| compound | space group | system | functional | remark | ionization energy [eV] |
|---|---|---|---|---|---|
| SnAg₂Se₃(010) slab | Fdd2, #43 | 12.8 Å thick film | PBEsol | - | 5.22 |
| HgPF₆Br | P1, #1 | two-dimensional (2D) nanosheet, thickness 1 layer | rVV10 | doubtful | 9.89 |
| RbSrCl3 | Pnma | (001) surface, 7.6 Å film | PBEsol | - | 6.66 |
| Tl₅F₃Br₂(010) slab | C2/m, #12 | 6.4 Å thick film | HSE06 | - | 5.85 |
| Al₂In₃P₃As₂(100) slab | Imm2, #44 | 8.2 Å thick film | r²SCAN | - | 5.34 |
| GaBiO₃(001) slab | P2₁/c, #14 | 15.1 Å thick film | vdW-DF-C09 | - | 5.77 |
| AcAt3 | P63/m | (0001) surface, 12.3 Å film | HSE06 | - | 6.10 |
| SnAg₂RaSe₄(001) slab | I222, #23 | 8.5 Å thick film | HISS | - | 6.01 |